First-principles data

In substituting for Al in GaAlO3 (space group P-1) (1 in 6) was studied in MACE-MPA-0+D3(BJ) (machine-learned potential), where its ΔE_sub equals 4.11 eV.
Within LDA, a Ga_Si center in silicon dioxide (space group P6₃22) (substituted fraction x = 1/12) (remark: doubtful: it includes the strain energy of another functional's geometry) is found to have a ΔE_sub of 6.17 eV.
A Li_Mg center (site 2 of 2) in ordered Mg₀.₈Zn₀.₂O (space group R3̄m) (substituted fraction x = 1/16) was studied in PBE (remark: doubtful: it includes the strain energy of another functional's geometry), where its ΔE_sub equals 3.27 eV.
Within WC, a Zr_Ti center (site 2 of 3) in ordered TiGe₀.₂₅Si₁.₇₅ (space group C2) (substituted fraction x = 1/8) (remark: doubtful: it includes the strain energy of another functional's geometry) is found to have a ΔE_sub of 0.15 eV.